Simulation summary

formula	space group	system	method	remark	result
amorphous indium-gallium oxide (3:1 In:Ga)	-	O atom (bonded to 2 In and 1 Ga at 1.83 to 2.18 Å), defect-free, quenched sample 4	r²SCAN	such values missed their lab check; a learned potential made the glass	¹⁷O QCC (C_Q) 3.39 MHz; η_Q 0.46
SiH2Cl2_ads → SiHCl2_ads + H_ads on silicon-terminated NiSi2(111)	-	-	harmonic transition-state theory on RPBE//rev-vdW-DF2	-	lg(k_rev/s⁻¹) at 300 °C, site-normalised, unit coverages 2.6; log10 of the reactive sticking coefficient at 300 °C -10.3
gas-phase dissociation MoCl2(NMe2)⁻ → MoCl(NMe2)⁻ + Cl	-	-	ωB97M-V//ωB97X-D3(BJ)	not checked against measurements; a ground state's spin is unsure	dissociation energy (T = 0 K) 4.67 eV
amorphous HfO2 with an areal OH density of 6.7 groups/nm²	-	reaction O-H* + O-Hf(NEtMe)3* → (O)2Hf(NEtMe)2* + HNEtMe (later ligand exchange; following O-H* + Hf(NEtMe)4 → O-Hf(NEtMe)3* + HNEtMe; the grafted Hf is bonded to two O and one OH of the surface), 1.19 nm² cell	ωB97M-V//r²SCAN+rVV10	not checked against measurements; one patch of a glass that a learned potential made; other bonds change too	ΔE_rxn (separated products) 1.08 eV; desorption energy of the gas-phase product 1.14 eV
interstitial H in a non-crystalline In-Ga-Zn mixed oxide (In:Ga:Zn = 3:1:2 by moles of metal)	-	168-atom sample no. 3, Fermi level at the conduction band minimum, against ½H2	r²SCAN	a learned potential made the glass; the activation energy is too high, to judge by measurements; corrected for the glass's own relaxation	E_f + E_m (lowest formation energy, long-range migration barrier), q = +1 0.00 eV
InPdCa	Pnma	r2SCAN structure, axes b < a < c	HSE	-	a-axis ρ₀λ figure of merit in the constant-mean-free-path approximation 19.4 ×10⁻¹⁶ Ω m²; ρλ along the b axis at constant λ 11.6 ×10⁻¹⁶ Ω m²; (ρ₀λ)_c, constant mean free path 23.6 ×10⁻¹⁶ Ω m²; ρ×λ figure of merit (constant mean free path, from the isotropic average of the conductivity tensor) 16.6 ×10⁻¹⁶ Ω m²
Ga2S3 (monolayer, structure type α-In2Se3)	-	at -4% biaxial strain, relaxed from a polar start, fourfold metal below and sixfold above	DFT-LDA	not checked against measurements	valence band edge referenced to the upper vacuum level -6.559 eV; vacuum-aligned CBM (top-side vacuum reference) -5.102 eV
clean Mo(110) surface	-	reaction BuNH2 → C4H10N* + H* (by C-H scission; BuNH2 = butylamine), 1.12 nm² cell, gas at 10 Pa	transition-state theory on r²SCAN+rVV10	this method missed its lab check on sticking probabilities	Arrhenius activation energy E_a with the adsorbed state as initial state, T = 250 °C 0.46 eV; log10 of the prefactor of the reaction from the adsorbed state in s⁻¹ at 250 °C 12.4; log10(k/s⁻¹) from the adsorbed state at 250 °C 8.0; log10(k_−1/s⁻¹) for the reverse step at 250 °C 3.1; log10 of the reactive sticking coefficient at 250 °C 0.0
amorphous indium-zinc oxide (2:1 In:Zn)	-	O atom (of a hydroxyl; neighbours Zn at 1.98 Å (which has 4 O), Zn at 2.15 Å (5 O), In at 2.30 Å (5 O); H at 0.968 Å; 0.97 Å from the defect) at interstitial H (charge -1; as a hydroxyl; nearest metals Zn at 2.3 Å, Zn at 2.5 Å, In at 2.7 Å, In at 2.9 Å and In at 2.9 Å)	r²SCAN	such values missed their lab check; a learned potential made the glass; it may ionize in a larger cell; metals trap two of the electrons, and in HSE06 such forms are almost never as stable as charge +1; includes a lasting rearrangement of the glass	¹⁷O QCC (C_Q) -6.38 MHz; η_Q 0.32
amorphous WO3 with 4.1 OH per nm² (a model of tungsten's native oxide)	-	reaction O-H* + Ru(tmm)(CO)3 → O-Ru(CO)3(tmm·H)* (Ru(tmm)(CO)3 = tricarbonyl(trimethylenemethane)ruthenium) at a full inhibitor layer of trimethoxy(propyl)silane (bound by Si(nPr)(OMe)3 + H* → SiC5H13O2* + CH4O; 2.0 per nm²), less one molecule per cell,, 1.46 nm² cell	r²SCAN+rVV10	an unconfirmed saddle; one patch of a glass that a learned potential made	Bader atomic charge of the O atom taking part in the reaction, at the transition state -1.00 e; Bader atomic charge of the H atom taking part in the reaction, at the transition state 0.40 e; Bader atomic charge of the Ru atom taking part in the reaction, at the transition state 0.93 e; Bader atomic charge of the C atom taking part in the reaction, at the transition state -0.31 e
polar orthorhombic (Pca21) Hf0.5Zr0.5O2 with La on 3.12% of the cation sites, Ga on 3.12% of the cation sites and compensating vacancies on 1.56% of the O sites	-	stress-free, one quasi-random Hf15Zr15LaGaO63 cell, uniform polarization reversal with oxygen crossing the cation planes, through Pbcm	r²SCAN+rVV10	not checked against measurements	barrier height for polarization switching 138.4 meV per formula unit; energy offset of the reversed-polarization state from the starting state, without dopant migration 1.6 meV per formula unit; P_s = ΔP/2 along the c axis 66.8 μC cm⁻²
Ru(0001), with a quarter layer of O in hcp hollows (2×2)	-	O atom (in ClMoO2; bonded to Mo, and to Ru of the surface) of the adsorbed product of the step MoO2Cl2 → MoO2Cl* + Cl*, coverage 0.99 per nm²	RPBE ΔSCF on r²SCAN+rVV10 geometries	its lab check passed, but had no case like this; the product may have lower forms	O 1s BE (vs. E_F, one-point calibration to experiment) 530.15 eV
clean W(110) surface	-	reaction Hf(MeCp)2Me(OMe) → Hf(MeCp)2(OMe)* + Me* (Hf(MeCp)2Me(OMe) = methoxo(methyl)bis(methylcyclopentadienyl)hafnium) at a full inhibitor layer of 3-hexyne (bound by hexyne → C6H9* + ½ H2; 3.4 per nm²), less one molecule per cell,, 1.48 nm² cell	optB88-vdW//r²SCAN+rVV10	not checked against measurements	energy change of reaction from isolated reactants to adsorbed products 0.45 eV
adsorbed Al(N(CH3)2)2F on the Al–Co-terminated (110) surface of CoAl	-	-	detailed balance with unit sticking on optB88-vdW//rev-vdW-DF2	the same calculation in rev-vdW-DF2 missed its lab check on binding energies	log10 of the thermal desorption rate constant k_des in s⁻¹ at 200 °C -8.5; log10 of the thermal desorption rate constant k_des in s⁻¹ at 300 °C -3.6; log10 of the thermal desorption rate constant k_des in s⁻¹ at 400 °C -0.2
La in place of Hf at the 180° domain wall on (010) in polar orthorhombic (Pca21) HfO2	-	with the tetragonal pattern reversed and the polar layers in register, which is locally Pbca, charge -1, defect at (0, 0, 0) of the non-polar parent's cell, one defect per 106 Å² of wall, wall moving with oxygen crossing the cation plane	LDA on r²SCAN+rVV10 geometries	not checked against measurements; uncorrected for its images' field, which can attract the wall	energy barrier for the domain wall to step through the defect in the easier direction 1.507 eV; activation energy for the domain wall to step through the defect (harder direction) 1.619 eV; E_a for domain-wall motion past the defect (overall, easy direction) 1.672 eV; largest overall uphill energy for the domain wall to get past the defect, harder of the two directions 1.749 eV
ZnInGaO4 (IGZO)	R3m	Ba_In center	HSE	not checked against measurements	E_ZPL (electron capture, initial charge 0) 2.72 eV; relaxation energy E_rel (electron capture, initial charge 0) 0.86 eV; mean phonon energy of the q → q − 1 electron-capture transition with q = 0 44 meV; lower limit of the Huang-Rhys parameter for electron capture at q = 0 19.6; classical electron capture barrier ΔE_b (initial charge 0) 1.01 eV; peak photon energy emitted if electron capture by the 0 charge state is radiative 1.86 eV